Simulation summary

chalcopyrite LiInTe$_{2}$; r2SCAN+rVV10; average net Bader charge per Li atom: 0.87 e; average net Bader charge per In atom: 0.86 e; average net Bader charge per Te atom: -0.87 e
Sc$_{4}$ZnS$_{2}$ (Cmcm); r²SCAN; S quadrupolar coupling magnitude: 0.881 MHz; highest-frequency S NQR line: 0.496 MHz
Na$_{2}$CaPuF$_{8}$ (I$\bar{4}$m2); r²SCAN; m$_{h}$* (ab plane): 48 mₑ; c-axis hole effective mass: 13 mₑ
Zr3Ti2Pt3 (P63/mcm); r²SCAN; main component V$_{zz}$ of the EFG tensor at Zr: -3.98 ×10²¹ V/m²; quadrupole asymmetry parameter for zirconium: 0.17; Zr quadrupolar coupling magnitude: 16.9 MHz; highest-frequency Zr NQR line: 5.05 MHz; main component V$_{zz}$ of the EFG tensor at Ti: 2.07 ×10²¹ V/m²; quadrupole asymmetry parameter for titanium: 0.00
Ta6Ru5Pt (Immm); r²SCAN; ħω_p: 4.84 eV; rms band velocity at the Fermi level: 4.19 ×10⁵ m/s; resistivity–mean free path product (ρλ): 9.81 ×10⁻¹⁶ Ω m²; lowest plasma frequency ω$_{p}$: 4.53 eV; largest principal plasma frequency: 5.03 eV; ρλ product along the best axis: 9.46 ×10⁻¹⁶ Ω m²
CsLaW$_{2}$O$_{8}$ (C2/c); HSE; computed energy gap: 5.28 eV
La$_{3}$Zn$_{2}$Al (P$\bar{3}$m1); r²SCAN; bulk modulus B$_{0}$: 48 GPa
Mg$_{3}$Pt$_{2}$Zn$_{2}$ (C2/m); r²SCAN; electronic density of states N(E$_{F}$) with SO coupling: 0.31 per eV per atom; spin-orbit-corrected cohesive energy E$_{coh}$: 3.15 eV per atom